Simulation summary

formula	symmetry	functional	result
Gd₂PtAl₄Ge₂	I4/mmm	r²SCAN	magnitude of m_s(Gd) with SOC 7.12 μ_B
GdPt₄In	F-43m	r²SCAN	magnitude of m_s(Gd) with SOC 7.01 μ_B; net spin moment with SOC 7.03 μB per formula unit
Na₂PbNiF₆	C2/m	r²SCAN+U	magnitude of m_s(Ni) with SOC 1.74 μ_B
Co₂PaO₆	P-31m	r²SCAN+U	magnitude of m_s(Co) with SOC 0.29 μ_B
Cr₃TeI₆Cl	P3m1	r²SCAN+U+rVV10	magnitude of m_s(Cr) with SOC 3.21 μ_B; magnitude of m_s(Te) with SOC 0.36 μ_B
VI₃	C2/c	r²SCAN+U+rVV10	magnitude of m_s(V) with SOC 1.97 μ_B
HfCo2Au	P4/mmm	r²SCAN	magnitude of m_s(Hf) with SOC 0.23 μ_B; magnitude of m_s(Co) with SOC 0.82 μ_B; net spin moment with SOC 0.96 μB per formula unit
Tl2Ba2CaCu2O8	I4/mmm	r²SCAN	magnitude of m_s(Cu) with SOC 0.45 μ_B
Sc₂Co₂Sn	Cmmm	r²SCAN	magnitude of m_s(Sc) with SOC 0.20 μ_B; magnitude of m_s(Co) with SOC 1.33 μ_B; net spin moment with SOC 1.78 μB per formula unit
Rb2AuPuO6	I4/mmm	r²SCAN	magnitude of m_s(Pu) with SOC 0.92 μ_B
SrScIrO6	P312	r²SCAN	magnitude of m_s(Ir) with SOC 0.72 μ_B; net spin moment with SOC 1.84 μB per formula unit
Na₂LiPt₂O₆	C2/m	r²SCAN	magnitude of m_s(Pt) with SOC 0.00 μ_B; net spin moment with SOC 0.00 μB per formula unit
PuHfF₆	Fm-3m	r²SCAN	magnitude of m_s(Pu) with SOC 4.91 μ_B; net spin moment with SOC 5.82 μB per formula unit
LiNiIrF₆	P4₂nm	r²SCAN+U	magnitude of m_s(Ni) with SOC 1.74 μ_B
Ti₄Pt₂In₅	P2/m	r²SCAN	magnitude of m_s(Ti) with SOC 0.57 μ_B
Tl3Mg2VF9	P-3m1	r²SCAN+U	magnitude of m_s(V) with SOC 2.30 μ_B; net spin moment with SOC 3.00 μB per formula unit
Zn₄MnTe₄Se	I-4	r²SCAN+rVV10	magnitude of m_s(Mn) with SOC 4.34 μ_B
Cs₂VPoSe₂	C2/m	r²SCAN+rVV10	magnitude of m_s(V) with SOC 0.58 μ_B
Sc3Zr3MnBi2	P-62m	r²SCAN	magnitude of m_s(Zr) with SOC 0.15 μ_B; magnitude of m_s(Mn) with SOC 2.99 μ_B
Ta₂MoTe₆	Cm	r²SCAN+rVV10	magnitude of m_s(Mo) with SOC 0.58 μ_B
HgCrF₅	C2/c	r²SCAN+U	magnitude of m_s(Cr) with SOC 2.39 μ_B
K₂NaNpSe₄	P2/m	r²SCAN+rVV10	magnitude of m_s(Np) with SOC 2.42 μ_B; magnitude of m_s(Se) with SOC 0.12 μ_B
TiAuSn	P6₃mc	r²SCAN	magnitude of m_s(Ti) with SOC 1.06 μ_B
La₃Ni₆Rh₂Pt	R-3m	r²SCAN	magnitude of m_s(Ni) with SOC 0.34 μ_B; magnitude of m_s(Rh) with SOC 0.43 μ_B; net spin moment with SOC 2.30 μB per formula unit
BaNiPuO₆	P2₁/c	r²SCAN+U	magnitude of m_s(Ni) with SOC 0.99 μ_B; magnitude of m_s(Pu) with SOC 1.05 μ_B; net spin moment with SOC 1.00 μB per formula unit
CaEuU₂O₈	R-3m	r²SCAN	magnitude of m_s(Eu) with SOC 6.23 μ_B; magnitude of m_s(U) with SOC 0.26 μ_B; net spin moment with SOC 6.91 μB per formula unit
Tl3MnAl2Te6	C2/m	r²SCAN+rVV10	magnitude of m_s(Mn) with SOC 4.28 μ_B; net spin moment with SOC 4.49 μB per formula unit
FeCrIrO₆	P-31c	r²SCAN+U	magnitude of m_s(Fe) with SOC 3.98 μ_B; magnitude of m_s(Cr) with SOC 2.20 μ_B; magnitude of m_s(Ir) with SOC 0.82 μ_B; net spin moment with SOC 5.14 μB per formula unit
Cs3NpPu3Te8	R-3m	r²SCAN+rVV10	magnitude of m_s(Np) with SOC 3.39 μ_B; magnitude of m_s(Pu) with SOC 4.73 μ_B; net spin moment with SOC 17.51 μB per formula unit
Tl₃Sr₂UTe₆	C2/m	r²SCAN+rVV10	magnitude of m_s(U) with SOC 1.58 μ_B
Rb₃LaCe₂Te₆	C2/m	r²SCAN+rVV10	magnitude of m_s(Ce) with SOC 1.04 μ_B
CeAg2SnBr8	P2/m	r²SCAN+rVV10	magnitude of m_s(Ce) with SOC 0.76 μ_B; net spin moment with SOC 0.73 μB per formula unit